Calculated properties

| formula | space group | case | experimental value | method | result |
|---|---|---|---|---|---|
| ReMo3S4Se4 | Pm | - | - | r2SCAN+D3(BJ) | lattice parameter along the a axis 5.599 angstrom; unit-cell parameter b 3.223 angstrom; unit-cell edge length c 12.71 angstrom; D_calc 6.649 g cm⁻³; mean nearest-neighbor separation 2.430 angstrom; conventional unit cell angle β 90.60 deg |
| ordered Mg0.5Zn0.5O | P3m1 | uniaxial [11-20] strain of -1.5% | - | PBE | lattice parameter along the a axis 3.299 angstrom; unit-cell edge length c 15.73 angstrom; D_calc 4.132 g cm⁻³; mean nearest-neighbor separation 1.992 angstrom; shortest Mg–neighbor distance in the first coordination shell 1.977 angstrom; distance from magnesium to the furthest atom in its first coordination sphere 2.001 angstrom |
| La2Be3P4 | P-6m2 | (0001)-plane biaxial strain: -0.75% | - | PBE | lattice parameter along the a axis 7.370 angstrom; unit-cell edge length c 4.235 angstrom; D_calc 3.574 g cm⁻³; mean nearest-neighbor separation 2.295 angstrom; shortest Be–neighbor distance in the first coordination shell 2.035 angstrom; distance from beryllium to the furthest atom in its first coordination sphere 2.171 angstrom |
| Sn2Si2CGe3 | Amm2 | uniaxial [010] strain of +0.5% | - | PBEsol | lattice parameter along the a axis 3.935 angstrom; unit-cell parameter b 7.784 angstrom; unit-cell edge length c 11.14 angstrom; D_calc 5.095 g cm⁻³; mean nearest-neighbor separation 2.260 angstrom; shortest Sn–neighbor distance in the first coordination shell 2.366 angstrom |
| HfZrN2 | P4/mmm | at 3 GPa | - | PBEsol | lattice parameter along the a axis 3.188 angstrom; unit-cell edge length c 4.504 angstrom; D_calc 10.80 g cm⁻³; mean nearest-neighbor separation 2.252 angstrom; shortest Zr–neighbor distance in the first coordination shell 2.252 angstrom; distance from zirconium to the furthest atom in its first coordination sphere 2.254 angstrom |
| MoWTiC2 | R3m | - | - | r²SCAN | lattice parameter along the a axis 3.024 angstrom; unit-cell edge length c 22.13 angstrom; D_calc 9.999 g cm⁻³; mean nearest-neighbor separation 2.119 angstrom |
| Sn3Cu2Ni6Pd | P-3m1 | - | - | PBEsol | lattice parameter along the a axis 4.191 angstrom; unit-cell edge length c 10.31 angstrom; D_calc 9.967 g cm⁻³; mean nearest-neighbor separation 2.520 angstrom; shortest Cu–neighbor distance in the first coordination shell 2.494 angstrom; distance from copper to the furthest atom in its first coordination sphere 2.565 angstrom |
| ordered W0.5Mo0.5STe | Pm | uniaxial [010] strain of +1.6% | - | PBE+D3(BJ) | lattice parameter along the a axis 5.984 angstrom; unit-cell parameter b 3.329 angstrom; unit-cell edge length c 12.95 angstrom; D_calc 7.720 g cm⁻³; mean nearest-neighbor separation 2.521 angstrom; shortest W–neighbor distance in the first coordination shell 2.386 angstrom |
| ScAlN2 | R-3m | - | - | r²SCAN | lattice parameter along the a axis 3.037 angstrom; unit-cell edge length c 14.75 angstrom; D_calc 4.228 g cm⁻³; mean nearest-neighbor separation 2.114 angstrom; shortest N–neighbor distance in the first coordination shell 2.086 angstrom; distance from nitrogen to the furthest atom in its first coordination sphere 2.199 angstrom |
| Zn3Cd2MgO6 | Cm | uniaxial [001] strain of +3% | - | PBEsol | lattice parameter along the a axis 12.21 angstrom; unit-cell parameter b 3.309 angstrom; unit-cell edge length c 8.224 angstrom; D_calc 5.635 g cm⁻³; mean nearest-neighbor separation 2.009 angstrom; shortest Cd–neighbor distance in the first coordination shell 2.163 angstrom |
| Sn4NiEr | Cmmm | - | - | PBE | lattice parameter along the a axis 4.401 angstrom; unit-cell parameter b 28.48 angstrom; unit-cell edge length c 4.480 angstrom |
| HfSSe | P3m1 | uniaxial [0001] strain of -3% | - | PBE+D3(BJ) | lattice parameter along the a axis 3.664 angstrom; unit-cell edge length c 5.747 angstrom; D_calc 7.194 g cm⁻³; mean nearest-neighbor separation 2.576 angstrom; shortest Hf–neighbor distance in the first coordination shell 2.532 angstrom; distance from hafnium to the furthest atom in its first coordination sphere 2.664 angstrom |
| ZnMgNBr | R3m | under 1 GPa pressure | - | r2SCAN+D3(BJ) | lattice parameter along the a axis 3.332 angstrom; unit-cell edge length c 18.17 angstrom; D_calc 5.236 g cm⁻³; mean nearest-neighbor separation 2.272 angstrom; shortest Zn–neighbor distance in the first coordination shell 2.090 angstrom; distance from zinc to the furthest atom in its first coordination sphere 2.090 angstrom |
| ordered WS1.25Se0.75 | Cm | Cm chemical order, 35% hetero-pairs | - | PBE+D3(BJ) | lattice parameter along the a axis 25.41 angstrom; unit-cell parameter b 3.199 angstrom; unit-cell edge length c 5.539 angstrom; D_calc 8.557 g cm⁻³; mean nearest-neighbor separation 2.439 angstrom; conventional unit cell angle β 102.6 deg |
| ordered Ge1.5Si1.5N4 | Pm | (001)-plane biaxial strain: +1.5% | - | r²SCAN | lattice parameter along the a axis 7.926 angstrom; unit-cell parameter b 3.038 angstrom; unit-cell edge length c 7.804 angstrom; D_calc 4.250 g cm⁻³; mean nearest-neighbor separation 1.774 angstrom; shortest Si–neighbor distance in the first coordination shell 1.729 angstrom |
| Co3As4O6F6 | I-43m | - | - | PBE+U | lattice parameter along the a axis 8.135 angstrom |
| MgO | Fm-3m | -2.4% uniaxial strain along [111] | unstrained MgO (periclase, Fm-3m): a = 4.2 Å (fully sintered), density = 3.5 g/cm³ | LDA | lattice parameter along the a axis 4.141 angstrom; D_calc 3.772 g cm⁻³; mean nearest-neighbor separation 2.070 angstrom; shortest Mg–neighbor distance in the first coordination shell 2.070 angstrom; distance from magnesium to the furthest atom in its first coordination sphere 2.070 angstrom; strain averaged over the two transverse directions 0.433 % |
| Ga2Co3Dy | P6/mmm | - | - | PBE | lattice parameter along the a axis 8.966 angstrom; unit-cell edge length c 3.837 angstrom |
| ordered NbWAs1.5P2.5 | Cm | uniaxial [010] strain of -2% | - | r²SCAN | lattice parameter along the a axis 8.892 angstrom; unit-cell parameter b 3.213 angstrom; unit-cell edge length c 13.54 angstrom; D_calc 8.057 g cm⁻³; mean nearest-neighbor separation 2.473 angstrom; shortest W–neighbor distance in the first coordination shell 2.483 angstrom |
| Mn8KO13 | R-3 | - | - | PBE+U | lattice parameter along the a axis 7.837 angstrom; unit-cell edge length c 14.37 angstrom |
| Cu5Zn | P-3m1 | - | - | PBEsol | lattice parameter along the a axis 2.552 angstrom; unit-cell edge length c 12.45 angstrom; D_calc 9.063 g cm⁻³; mean nearest-neighbor separation 2.527 angstrom; shortest Zn–neighbor distance in the first coordination shell 2.552 angstrom; distance from zinc to the furthest atom in its first coordination sphere 2.586 angstrom |
| Sc4AlN5 | R-3m | +1.2% uniaxial strain along [0001] | - | PBEsol | lattice parameter along the a axis 3.107 angstrom; unit-cell edge length c 38.41 angstrom; D_calc 4.295 g cm⁻³; mean nearest-neighbor separation 2.194 angstrom; shortest N–neighbor distance in the first coordination shell 2.123 angstrom; distance from nitrogen to the furthest atom in its first coordination sphere 2.226 angstrom |
| Sn4Ge3 | C2/m | +2.4% biaxial strain in the (010) plane | - | PBE | lattice parameter along the a axis 13.78 angstrom; unit-cell parameter b 4.188 angstrom; unit-cell edge length c 6.898 angstrom; D_calc 6.429 g cm⁻³; mean nearest-neighbor separation 2.931 angstrom; shortest Sn–neighbor distance in the first coordination shell 2.962 angstrom |
| Mo4S7Se | Cm | - | - | r2SCAN+D3(BJ) | lattice parameter along the a axis 25.45 angstrom; unit-cell parameter b 3.185 angstrom; unit-cell edge length c 5.514 angstrom; D_calc 5.229 g cm⁻³; mean nearest-neighbor separation 2.409 angstrom; conventional unit cell angle β 102.5 deg |
| PbTlCl2Br | Pmma | - | - | PBEsol | lattice parameter along the a axis 14.70 angstrom; unit-cell parameter b 4.111 angstrom; unit-cell edge length c 5.873 angstrom; D_calc 5.263 g cm⁻³; mean nearest-neighbor separation 2.942 angstrom; shortest Cl–neighbor distance in the first coordination shell 2.882 angstrom |
| ZnAgZrC2 | I-4m2 | (001)-plane biaxial strain: -2.4% | - | PBE | lattice parameter along the a axis 3.960 angstrom; unit-cell edge length c 11.84 angstrom; D_calc 5.163 g cm⁻³; mean nearest-neighbor separation 2.118 angstrom; shortest C–neighbor distance in the first coordination shell 2.089 angstrom; distance from carbon to the furthest atom in its first coordination sphere 2.163 angstrom |
| ordered Si0.5Ge0.5 | Pmma | (001)-plane biaxial strain: -0.5% | - | PBE | lattice parameter along the a axis 3.937 angstrom; unit-cell parameter b 3.942 angstrom; unit-cell edge length c 5.617 angstrom; D_calc 3.837 g cm⁻³; mean nearest-neighbor separation 2.399 angstrom; shortest Si–neighbor distance in the first coordination shell 2.380 angstrom |
| Be12Ti | I4/mmm | - | a = 7.35, c = 4.19 Å (D2b, alternative cell to larger D2a cell), density = 2.28 g/cm³ (ceramic) | PBE | lattice parameter along the a axis 7.338 angstrom; unit-cell edge length c 4.179 angstrom; D_calc 2.302 g cm⁻³; mean nearest-neighbor separation 2.168 angstrom |
| ScNaK2F6 | P4/mmm | (110)-plane biaxial strain: +0.8% | - | PBE | lattice parameter along the a axis 6.145 angstrom; unit-cell edge length c 4.313 angstrom; D_calc 2.653 g cm⁻³; mean nearest-neighbor separation 2.254 angstrom; shortest Sc–neighbor distance in the first coordination shell 1.988 angstrom; distance from scandium to the furthest atom in its first coordination sphere 2.156 angstrom |
| WMoS2Se2 | P-6m2 | - | - | PBE+D3(BJ) | lattice parameter along the a axis 3.211 angstrom; unit-cell edge length c 12.45 angstrom; D_calc 7.495 g cm⁻³; mean nearest-neighbor separation 2.468 angstrom; shortest S–neighbor distance in the first coordination shell 2.420 angstrom; distance from sulfur to the furthest atom in its first coordination sphere 2.420 angstrom |
| Cd2SeTe | P3m1 | +1.5% biaxial strain in the (0001) plane | - | PBEsol | lattice parameter along the a axis 4.500 angstrom; unit-cell edge length c 7.165 angstrom; D_calc 5.701 g cm⁻³; mean nearest-neighbor separation 2.688 angstrom; shortest Se–neighbor distance in the first coordination shell 2.637 angstrom; distance from selenium to the furthest atom in its first coordination sphere 2.698 angstrom |
| WMo3Te8 | Imm2 | +2.4% uniaxial strain along [010] | - | rev-vdW-DF2 | lattice parameter along the a axis 3.530 angstrom; unit-cell parameter b 28.81 angstrom; unit-cell edge length c 6.114 angstrom; D_calc 7.972 g cm⁻³; mean nearest-neighbor separation 2.733 angstrom; shortest W–neighbor distance in the first coordination shell 2.735 angstrom |